scalar-relativistic ωB97M-V predicts that an isolated pair of neutral Co and Ge atoms (lowest electronic state found, head-on collision, by centre-of-mass energy) (remark: not checked against measurements) has a r_min at 1000 eV of 0.547 Å and a r_min at 3000 eV of 0.3864 Å. scalar-relativistic r2SCAN gives the isolated neutral Ir–Pt diatomic system (lowest electronic state found, head-on collision, by centre-of-mass energy) (remark: not checked against measurements) a r_min at 1000 eV of 0.779 Å and a r_min at 3000 eV of 0.589 Å. scalar-relativistic CCSD(T) predicts that the isolated neutral Al–Pt diatomic system (lowest electronic state found, head-on collision, by centre-of-mass energy) (remark: not checked against measurements) has a r_min at 300 eV of 0.798 Å. scalar-relativistic MP2 predicts that an isolated pair of neutral O and Tc atoms (lowest electronic state found, head-on collision, by centre-of-mass energy) (remark: not checked against measurements) has a r_min at 1000 eV of 0.4397 Å. scalar-relativistic LDA predicts that an isolated pair of neutral Ti and Kr atoms (lowest electronic state found, head-on collision, by centre-of-mass energy) (remark: not checked against measurements) has a r_min at 1000 eV of 0.552 Å and a r_min at 3000 eV of 0.3834 Å. scalar-relativistic LDA predicts that the isolated neutral Ca–Ag diatomic system (lowest electronic state found, head-on collision, by centre-of-mass energy) (remark: not checked against measurements) has a r_min at 1 eV of 1.920 Å, a r_min at 3 eV of 1.789 Å, a r_min at 10 eV of 1.567 Å, a r_min at 30 eV of 1.324 Å, a r_min at 100 eV of 1.047 Å and a r_min at 300 eV of 0.812 Å. scalar-relativistic LDA gives the isolated neutral Ar–Hg diatomic system (lowest electronic state found, head-on collision, by centre-of-mass energy) (remark: not checked against measurements) a r_min at 1 eV of 2.367 Å, a r_min at 3 eV of 2.064 Å, a r_min at 10 eV of 1.721 Å, a r_min at 30 eV of 1.422 Å, a r_min at 100 eV of 1.112 Å and a r_min at 300 eV of 0.861 Å. scalar-relativistic CCSD(T) predicts that the isolated neutral As–In diatomic system (lowest electronic state found, head-on collision, by centre-of-mass energy) (remark: not checked against measurements) has a r_min at 1 eV of 1.968 Å, a r_min at 3 eV of 1.840 Å, a r_min at 10 eV of 1.628 Å, a r_min at 30 eV of 1.391 Å, a r_min at 100 eV of 1.123 Å and a r_min at 300 eV of 0.896 Å. scalar-relativistic r2SCAN predicts that the isolated neutral Rh–In diatomic system (lowest electronic state found, head-on collision, by centre-of-mass energy) (remark: not checked against measurements) has a r_min at 1000 eV of 0.705 Å and a r_min at 3000 eV of 0.508 Å. scalar-relativistic MP2 gives the isolated neutral Zr–Cd diatomic system (lowest electronic state found, head-on collision, by centre-of-mass energy) (remark: not checked against measurements) a r_min at 1000 eV of 0.691 Å and a r_min at 3000 eV of 0.4878 Å. scalar-relativistic CCSD(T) predicts that the isolated neutral Ge–Cd diatomic system (lowest electronic state found, head-on collision, by centre-of-mass energy) (remark: not checked against measurements) has a r_min at 3 eV of 1.874 Å, a r_min at 10 eV of 1.635 Å, a r_min at 30 eV of 1.386 Å, a r_min at 100 eV of 1.119 Å and a r_min at 300 eV of 0.886 Å. scalar-relativistic MP2 predicts that the isolated neutral Li–I diatomic system (lowest electronic state found, head-on collision, by centre-of-mass energy) (remark: not checked against measurements) has a r_min at 1 eV of 1.624 Å, a r_min at 3 eV of 1.537 Å, a r_min at 10 eV of 1.342 Å, a r_min at 30 eV of 1.067 Å, a r_min at 100 eV of 0.772 Å and a r_min at 300 eV of 0.547 Å. scalar-relativistic Hartree-Fock gives the isolated neutral Be–W diatomic system (lowest electronic state found, head-on collision, by centre-of-mass energy) (remark: not checked against measurements; lacks spin-orbit coupling, which matters here) a r_min at 1 eV of 1.941 Å, a r_min at 3 eV of 1.730 Å, a r_min at 10 eV of 1.380 Å, a r_min at 30 eV of 1.066 Å and a r_min at 100 eV of 0.800 Å. scalar-relativistic Hartree-Fock gives the isolated neutral Se–Lu diatomic system (lowest electronic state found, head-on collision, by centre-of-mass energy) (remark: not checked against measurements) a r_min at 1 eV of 1.931 Å, a r_min at 3 eV of 1.856 Å, a r_min at 10 eV of 1.687 Å, a r_min at 30 eV of 1.448 Å, a r_min at 100 eV of 1.151 Å and a r_min at 300 eV of 0.903 Å. scalar-relativistic MP2 predicts that the isolated neutral F–Cs diatomic system (lowest electronic state found, head-on collision, by centre-of-mass energy) (remark: not checked against measurements) has a r_min at 1000 eV of 0.4933 Å and a r_min at 3000 eV of 0.3254 Å. scalar-relativistic MP2 gives the isolated neutral B–Ga diatomic system (lowest electronic state found, head-on collision, by centre-of-mass energy) (remark: not checked against measurements) a r_min at 1000 eV of 0.3323 Å and a r_min at 3000 eV of 0.2029 Å. scalar-relativistic r2SCAN gives the isolated neutral Cs–Lu diatomic system (lowest electronic state found, head-on collision, by centre-of-mass energy) (remark: not checked against measurements) a r_min at 1000 eV of 0.744 Å and a r_min at 3000 eV of 0.550 Å. scalar-relativistic ωB97M-V gives the isolated neutral Tc–Cs diatomic system (lowest electronic state found, head-on collision, by centre-of-mass energy) (remark: not checked against measurements) a r_min at 1 eV of 2.167 Å, a r_min at 3 eV of 1.994 Å, a r_min at 10 eV of 1.768 Å, a r_min at 30 eV of 1.528 Å, a r_min at 100 eV of 1.241 Å and a r_min at 300 eV of 0.979 Å. scalar-relativistic LDA gives the isolated neutral Ar–V diatomic system (lowest electronic state found, head-on collision, by centre-of-mass energy) (remark: not checked against measurements) a r_min at 1000 eV of 0.4744 Å and a r_min at 3000 eV of 0.3135 Å. scalar-relativistic CCSD(T) gives the isolated neutral Cl–Sn diatomic system (lowest electronic state found, head-on collision, by centre-of-mass energy) (remark: not checked against measurements; less sure, as one determinant describes the pair poorly) a r_min at 1000 eV of 0.583 Å. scalar-relativistic ωB97M-V gives the isolated neutral Sr–Y diatomic system (lowest electronic state found, head-on collision, by centre-of-mass energy) (remark: not checked against measurements) a r_min at 1000 eV of 0.640 Å and a r_min at 3000 eV of 0.4592 Å. scalar-relativistic Hartree-Fock predicts that the isolated neutral Si–La diatomic system (lowest electronic state found, head-on collision, by centre-of-mass energy) (remark: not checked against measurements) has a r_min at 1 eV of 2.090 Å, a r_min at 3 eV of 1.944 Å, a r_min at 10 eV of 1.696 Å, a r_min at 30 eV of 1.434 Å, a r_min at 100 eV of 1.123 Å and a r_min at 300 eV of 0.817 Å. scalar-relativistic PBE0 predicts that the isolated neutral Co–Ba diatomic system (lowest electronic state found, head-on collision, by centre-of-mass energy) (remark: not checked against measurements) has a r_min at 1000 eV of 0.629 Å and a r_min at 3000 eV of 0.452 Å. scalar-relativistic MP2 gives the isolated neutral Mg–I diatomic system (lowest electronic state found, head-on collision, by centre-of-mass energy) (remark: not checked against measurements) a r_min at 1000 eV of 0.536 Å and a r_min at 3000 eV of 0.359 Å.